Computed values

With ωB97M-V/SMD//B3LYP-D4, we obtain for the aqueous cleavage of the Si-O bond of SiF3-OSiH3 (a cluster model of SiO2) by HO2⁻ (keeping its O-O bond) (3 further explicit waters, etchant at 1 mol/L, associative path) (remark: this method missed its lab check; in ωB97M-V/SMD it lies below a neighboring minimum, so is no barrier from that side) a Gibbs energy of the fifth transition state relative to the separated reactants (Si-O breaks, 25 °C) of -28.7 kJ/mol.
Calculations on gaseous PCl3⁻ (doublet, anion of: phosphorus trichloride) with ωB97X-D3(BJ) yield a harmonic wavenumber (mode 1 of 6 in ascending order) of 22 cm-1, a harmonic wavenumber (mode 2 of 6 in ascending order) of 146 cm-1, a harmonic wavenumber (mode 3 of 6 in ascending order) of 174 cm-1, a harmonic wavenumber (mode 4 of 6 in ascending order) of 232 cm-1, a harmonic wavenumber (mode 5 of 6 in ascending order) of 238 cm-1 and a harmonic wavenumber (mode 6 of 6 in ascending order) of 506 cm-1.
Calculations on the B–vacancy complex in cubic Pt (Fm$\bar{3}$m) (B in 5-fold Pt coordination) with r2SCAN meta-GGA (remark: run without spin, though r2SCAN would give the crystal moments) yield a vibrational energy ħω of B in the fixed host (lowest of three modes) of 42 meV, a vibrational energy ħω of B in the fixed host (middle of three modes) of 82 meV and a vibrational energy ħω of B in the fixed host (highest of three modes) of 82 meV.
With scalar-relativistic Hartree-Fock, we obtain for the Mo–Pt pair (neutral atoms, isolated) (head-on approach along the lowest potential curve found, at the stated c.m. energy) (remark: not checked against measurements; lacks spin-orbit coupling, which matters here) a distance of closest approach (at 3 eV) of 1.997 Å, a distance of closest approach (at 10 eV) of 1.710 Å, a distance of closest approach (at 30 eV) of 1.453 Å and a distance of closest approach (at 100 eV) of 1.190 Å.
With r2SCAN ΔSCF on HSE06+D3(BJ) geometries, we obtain for an O atom (bonded to 4 Hf at 2.09 to 2.71 Å; 2.7 Å from the defect's centre; 3.4 Å into the amorphous HfO2 from the interface) at an O dangling bond (backed by one Hf) (charge -1; 2.0 Å into the amorphous HfO2 from the interface) in a stack of non-crystalline HfO$_2$ on top of a single MoS$_2$ monolayer (remark: atoms' shifts narrowly missed their lab check; one small model of the interface) a core-level O 1s binding-energy shift (relative to the mean line inside the amorphous HfO2 without the defect) of -0.57 eV.
Calculations on a tetragonal P4mm BaTiO$_3$(001) ferroelectric capacitor with Al(001) electrodes under short-circuit boundary conditions (17 cation planes thick, ending in BaO, fcc Al strained to fit the film, abrupt single-domain model) with HSE06 band edges on the r2SCAN+rVV10 line-up (remark: this method missed its lab check; an electrode reconstructed; sensitive to spin; carriers spilled into the film in r2SCAN+rVV10, so barriers and fields reflect a pinned band edge, not the interface; rough, as the potential in the film isn't linear) yield an electron barrier (interface that the polarization points away from) of 0.01 eV, an electron barrier (interface that the polarization points toward) of -0.01 eV, a hole barrier (interface that the polarization points away from) of 3.27 eV and a hole barrier (interface that the polarization points toward) of 3.29 eV.
Calculations on a C atom (bonded to H and 2 C; one of 5 alike) of intact adsorbed aniline on pristine C54 TiSi$_2$(001) (coverage = 0.64/nm2) with RPBE ΔSCF on r2SCAN+rVV10 geometries (remark: not checked against measurements; the thin slab distorts; the surface is metastable, as it has a lower form; a bond of the surface opens) yield a core-level C 1s binding-energy shift (relative to C bonded to H and 2 C in gaseous aniline, 1.39 and 1.40 Å from its heavy neighbours, after adding the adsorbate-free surface's work function) of -1.45 eV.
With rev-vdW-DF2, we obtain for a 5-layer stack of WSe2 in AbA BcB CbC BcB CaC stacking (registry given bottom first, anions in caps) (remark: not checked against measurements) a lattice constant (fixed at the lone layer's) of 3.299 Å, an interlayer binding energy (per interface) of 22.79 meV/Å², an electrostatic potential step (vacuum above minus below) of -106.5 mV and an out-of-plane 2D polarization (positive upward) of -0.943 pC/m.
With PBE0-D3(BJ), we obtain for the gas-phase reaction cyclo[C(CH2CH3)CH2CH2CHCHCH] → cyclo[C(CHCH3)CH2CHCHCHCH] + H2 (remark: not checked against measurements) a reaction enthalpy at 298 K of 113.0 kJ/mol and a reaction entropy at 298 K and 1 bar of 123 J/(mol K).
With PBE0-D3(BJ)//ωB97X-D3(BJ), we obtain for the gas-phase ion-pair formation e⁻ + SnMe3(OH) → SnMe3⁺ + OH⁻ + e⁻ (remark: not checked against measurements) a thermochemical threshold energy at 0 K of 8.66 eV.
With HSE06 + Boltzmann transport with a constant mean free path, we obtain for AuPb2 (I4/mcm) (r2SCAN structure) (remark: the same calculation in r2SCAN missed its lab check) an apparent carrier density from the size of the mean Hall coefficient at 295 K of 12.9 ×10²² cm⁻³ and a Hall mobility at 295 K per nm of mean free path of 0.322 cm²/(V s).
Calculations on H⁻ formation from gaseous AlH$_2$(PH$_3$) by electron-induced ion-pair dissociation, leaving AlH(PH$_3$)⁺ with B2GP-PLYP-D3(BJ)//ωB97X-D3(BJ) (remark: not checked against measurements) yield a thermochemical threshold energy at 0 K of 8.67 eV.
With r2SCAN+rVV10, we obtain for the reaction Si-O + H2 → Si-H + H-O of one molecule with one Si-O bond in amorphous SiOC (9 at.% C, no H, modeled as Si$_{42}$C$_{10}$O$_{64}$) (prior to gas exposure, at one typical 1.61 Å bond between the Si to be attacked (bound to 4 O) and the leaving O (bound to 2 Si, bond angle 121°)) (remark: the glass is a bond-switching model) a Bader charge of the attacked Si of 3.25 e and a Bader charge of the leaving O of -1.62 e.
Calculations on gas-phase dissociative attachment (e + C$_2$F$_5$Br → CF$_3$ + CF$_2$Br⁻) (parent molecule: bromopentafluoroethane) with B2GP-PLYP-D3(BJ)//ωB97X-D3(BJ) (remark: not checked against measurements) yield a thermochemical threshold energy at 0 K of 1.61 eV.
With one-shot HSE06 on r2SCAN+rVV10 orbitals and geometries, we obtain for a free-standing (111) slab of monoclinic (P21/c) ZrO$_2$ with 5 cation layers (surface loading of 2 H$_2$O for every 49 Å² of each face) (remark: the same calculation in r2SCAN+rVV10 missed its lab check) a surface energy (mean of both faces, relative to the crystal and free H2O at 0 K) of 0.4 J/m2 and an energy change from the bare film (per H2O taken up, negative if favorable) of -1.369 eV.
Calculations on an O atom (bonded to 1 In, 2 Ga and 1 Zn; to 1 In, 1 Ga and 1 Zn without the defect; 3.36 Å from the defect) at an O vacancy holding one H (charge -1; as H on metal; the missing O was bonded to 1 In, 2 Ga and 1 Zn; nearest metals Zn at 1.6 Å, In at 2.0 Å, Ga at 2.3 Å, In at 3.2 Å and Ga at 3.4 Å) in low-density amorphous structure of InGaZnO$_4$ at 5.24 grams per cubic centimetre with HSE06 on r2SCAN geometries (remark: such values missed their lab check; a learned potential made the glass; it may ionize in a larger cell; metals trap two of the electrons, and in HSE06 such forms are almost never as stable as charge +1) yield a quadrupole coupling C_Q of ¹⁷O of -2.49 MHz.
With B2GP-PLYP-D3(BJ)//ωB97X-D3(BJ), we obtain for gaseous MoSCl3 (name: trichlorosulfidomolybdenum) (remark: not checked against measurements) a vertical ionization energy of 7.95 eV, an adiabatic ionization energy of 7.86 eV, a vertical electron affinity of 2.50 eV and an adiabatic electron affinity of 2.90 eV.
Calculations on the gas-phase reaction PH3 + NH3 → PH2(NH2) + H2 with ωB97M-V//PBE0-D3(BJ) (remark: not checked against measurements; the barrier from the reactants' complex may be much higher) yield an activation enthalpy at 298 K (one step, from separated reactants) of 258.9 kJ/mol, a Gibbs energy of activation at 298 K and 1 bar (one step, from separated reactants) of 299 kJ/mol, a Gibbs energy of activation at 500 K and 1 bar (one step, from separated reactants) of 327 kJ/mol and a Gibbs energy of activation at 700 K and 1 bar (one step, from separated reactants) of 354 kJ/mol.
With r2SCAN-D4//ωB97X-D3(BJ), we obtain for Br⁻ formation from gaseous ReOBr by electron-induced ion-pair dissociation, leaving ReO⁺ (remark: not checked against measurements; a ground state's spin is unsure) a thermochemical threshold energy at 0 K of 9.36 eV.
With r2SCAN meta-GGA, we obtain for an O atom (neighbours Ga at 1.93 Å (which has 5 O), Zn at 1.93 Å (4 O), In at 2.13 Å (5 O); 3.11 Å from the defect) at an O vacancy holding two H (charge 0; as two H on metals; the missing O was bonded to 4 In; nearest metals In at 2.1 Å, In at 2.2 Å, In at 2.6 Å, In at 2.6 Å and In at 3.3 Å) in amorphous oxide with a metal composition of In:Ga:Zn = 4:2:3 (remark: such values missed their lab check; a learned potential made the glass) a quadrupole coupling C_Q of ¹⁷O of 4.91 MHz and a field-gradient asymmetry η of 0.21.
With r2SCAN+rVV10//rev-vdW-DF2, we obtain for the reaction Ru(chd)(CO)3* + O* → Ru(CO)3* + cyclo[CH(O)CH2CH2CHCHCH]* on Ru(10-15) (chd: 1,3-cyclohexadiene) (remark: this method puts whole depositions too far uphill) a reaction energy (each species adsorbed separately) of -0.37 eV.
With r2SCAN meta-GGA, we obtain for diffusion of interstitial Hf in β-Si$_3$N$_4$ (path: the lowest for long-range travel along one line, charge +2) (remark: the supercell may bias an open shell's anisotropy; not checked against measurements) a migration barrier at a hydrostatic volume change of -1.5% of 0.638 eV, a migration barrier at a hydrostatic volume change of +1.5% of 0.659 eV, a migration barrier at -2% biaxial strain in the (001) plane of 0.772 eV, a migration barrier at +2% biaxial strain in the (001) plane of 0.519 eV, a migration barrier at -1% strain under uniaxial stress along [100] in the most favourable orientation of 0.615 eV and a migration barrier at +1% strain under uniaxial stress along [100] in the most favourable orientation of 0.569 eV.
With r2SCAN meta-GGA, we obtain for an In atom (bonded to 5 O; 3.24 Å from the defect) at an O vacancy holding one H (charge +1; as H on metal; the missing O was bonded to 4 In; nearest metals In at 2.2 Å, In at 2.2 Å, In at 2.4 Å, In at 2.6 Å and In at 3.6 Å) in amorphous In$_2$O$_3$ (a-In$_2$O$_3$) (remark: not checked against measurements; a learned potential made the glass; includes a lasting rearrangement of the glass; without the cell's charged background, about 0.2 eV higher per unit of positive charge; with the core hole its sign may differ) an initial-state In 1s binding-energy shift (relative to its element's mean in the defect-free film) of 0.35 eV and an initial-state In 1s binding-energy shift (relative to the same atom without the defect) of 0.20 eV.
Calculations on vacancies created by randomly removing Ti atoms in tetragonal TiAl (P4/mmm) (concentration 24% on the titanium sublattice, 11.8 per 100 sites overall) with r2SCAN on PBEsol geometries (remark: the lattice partly rebuilt itself on relaxing; a cell changed shape, which a film might not allow; not fully relaxed) yield a density of states at the Fermi level of 0.69 states/(eV atom).
With RPBE on r2SCAN geometries, we obtain for Ir interstitial in a-Ir$_{45}$Ta$_{55}$ (relaxation started from the biggest holes in the network, averaged over sites) (remark: not checked against measurements; a learned potential made the glass) a solution energy (against bulk Ir) of -0.54 eV and a solution energy at the easiest hop's saddle (against bulk Ir) of 0.95 eV.
With transition-state theory on ωB97M-V//r2SCAN+rVV10, we obtain for Mo(CO)6 adsorbed on a full inhibitor layer of CF3COOH (bound by CF3COOH + OH* → C2O2F3* + H2O; 3.6 per nm²), less one molecule per cell, on amorphous Al$_2$O$_3$ film surface with an areal OH density of 7.2/nm² (10 Pa gas pressure, 1.11 nm² cell) (remark: not checked against measurements; one patch of a glass that a learned potential made; the slab has a lower form; with estimated vibrations) a log10 of the equilibrium fractional coverage by the intact molecule, ignoring reactions (250 °C) of -2.3.
Calculations on one Ir atom on free-standing graphene with a six-atom hole (one ring) whose 6 rim atoms each carry one F with RPBE on r2SCAN+rVV10 geometries (remark: not checked against measurements; a trap on the path costs more to leave; the highest hop lies on one face, not in the crossing) yield a barrier to pass through the sheet from where it lands of 1.55 eV.
With PBE0-D3(BJ), we obtain for gaseous [Ta(OMe)5]2 a dipole moment of 0.71 D, a HOMO energy of -7.32 eV, a calculated HOMO-LUMO gap of 6.98 eV, a zero-point energy of 1107.6 kJ/mol, a standard entropy at 298 K of 919 J/(mol K) and a harmonic wavenumber of the strongest infrared band of 1196 cm-1.
With PBEsol on rescaled r2SCAN geometries (VASP), we obtain for Ga-site Zr at the (111) ISF in cubic GaAs (F$\bar{4}$3m) (charge state +1, relative to its bulk site on the lower-energy side of the polar fault) (remark: not checked against measurements; uncertain by about 0.005 eV from the potential step across the fault) a site energy (0.4 Å from the fault's middle towards the cation face, in hexagonal stacking) of -0.177 eV and a site energy (2.9 Å from the fault's middle towards the anion face, in hexagonal stacking) of -0.109 eV.
With r2SCAN+rVV10, we obtain for the reaction SiCl4(g) → SiCl3* + Cl* (dissociative adsorption) at the two atoms of one dimer (bare Ge and bare Ge) on otherwise H-covered Ge(001) with a (2×1) reconstruction (slab model with a 2.56 nm² lateral cell) (remark: this method missed its lab check on barriers) an activation barrier (from the adsorbed state) of 0.50 eV, a transition-state energy (relative to the separated reactants) of 0.07 eV, a reverse barrier of 1.86 eV and an overall barrier (largest rise from any state to a later one) of 0.50 eV.
Calculations on B on Be's site in wurtzite BeO (P63mc) (charge +1, no free-carrier scattering, 1e20 defects/cm³) with PBEsol (partly with r2SCAN force constants) + T-matrix and Boltzmann transport (remark: the same calculation in r2SCAN missed its lab check on dopants that give free carriers; the defect's scattering is probably a little low) yield a lattice thermal conductivity at 300 K (perpendicular to c) of 274 W/(m K) and a lattice thermal conductivity at 300 K (along c) of 272 W/(m K).
Calculations on the etch step (*O)SiF3 + PF5(g) → *OPF4 + SiF4(g) (PF5 breaking the last Si-O back bond; once the site has reacted with 2 HF) on a-SiO$_2$ with 4.1 surface OH sites per nm² (Si site with initial Si-F bond lengths of 1.56, 1.57 and 1.57 Å and Si-O of 1.60 Å, cleavage of the 1.60 Å bond, 1.45 nm² surface cell) with r2SCAN+rVV10 (remark: this method missed its lab check on barriers; one patch of a glass that a learned potential made; one site of one small amorphous model; the surface is metastable, as it has a lower form) yield an activation barrier (from the adsorbed state) of 1.23 eV, a transition-state energy (relative to the separated reactants) of 0.76 eV, a reverse barrier (from the adsorbed products) of 1.04 eV and an overall barrier (largest rise from any state to a later one, desorption included) of 1.23 eV.